Simulation summary

Formula  Symmetry  System  Functional  Remark  r²SCAN adsorption energy of F [eV]
Zr2Mo3Co  P63/mmc  (10-10) surface  DFT (r2SCAN)  -  -2.693
HfTiAs(112)  I4/mmm  slab: large  DFT (r2SCAN)  -  -3.068
Ti$_5$Co$_6$Cu(001)  Immm  -  DFT (r2SCAN)  -  -2.318
NiPdSi$_2$(011)  P2$_1$/m  -  DFT (r2SCAN)  -  -1.998
corundum-type Ti2O3  R-3c  (01-12) surface  DFT (r2SCAN)  -  -2.235
Zr$_8$C$_3$O$_2$(100)  C2/m  -  DFT (r2SCAN)  -  -3.269
SrNb$_4$O$_6$(001)  P4/mmm  -  DFT (r2SCAN)  -  -1.496
ordered Hf$_{1.5}$Ti$_{0.5}$N  Amm2  -  DFT (r2SCAN)  −2.91 eV on another face  -3.524
ZrNbTc$_2$(110)  Fm$\bar{3}$m  -  DFT (r2SCAN)  -  -2.13
Ti$_3$Tc$_2$Cd(103)  P4/mmm  slab: large  DFT (r2SCAN)  -  -2.636